Computed values

## Co at the Σ5(001) twist GB in fcc Cu, substitutional at Cu site, 1.56 solute atoms/nm²
r²SCAN results
minimum Co-Cu distance: 2.58 Å
Bader charge of the Co solute: 0.24 e
normal expansion relative to the clean grain boundary: 0.00 Å
moment on the Co solute atom: 1.93 μ_B